First-principles data

| compound | symmetry | functional | net magnetic moment μ [μB/atom] |
|---|---|---|---|
| EuCoRh4P2 | Immm | PBEsol | 0.81 |